- an isolated pair of neutral Al and P atoms, lowest electronic state found, relative to the separate atoms: scalar-relativistic CCSD(T) (remark: not checked against measurements) pair potential V(r) at r = 1.5 Å 5.643 eV, pair potential V(r) at r = 1.6 Å 2.684 eV, pair potential V(r) at r = 1.8 Å -0.459 eV, pair potential V(r) at r = 2 Å -1.635 eV
- neutral Zn atom interacting with a neutral Cs atom in vacuum, most stable electronic state found, E = 0 for the dissociated atoms: scalar-relativistic r²SCAN (remark: not checked against measurements) pair potential V(r) at r = 3.5 Å -0.018 eV, pair potential V(r) at r = 3.75 Å -0.085 eV
- neutral Ar atom interacting with a neutral Zn atom in vacuum, most stable electronic state found, E = 0 for the dissociated atoms: scalar-relativistic CCSD(T) (remark: not checked against measurements) pair potential V(r) at r = 1.8 Å 4.336 eV, pair potential V(r) at r = 2 Å 2.430 eV, pair potential V(r) at r = 2.2 Å 1.422 eV, pair potential V(r) at r = 2.4 Å 0.844 eV, pair potential V(r) at r = 2.6 Å 0.498 eV, pair potential V(r) at r = 2.8 Å 0.289 eV
- neutral Mg atom interacting with a neutral Au atom in vacuum, most stable electronic state found, E = 0 for the dissociated atoms: scalar-relativistic r²SCAN (remark: not checked against measurements) pair potential V(r) at r = 2 Å -0.860 eV, pair potential V(r) at r = 2.2 Å -1.840 eV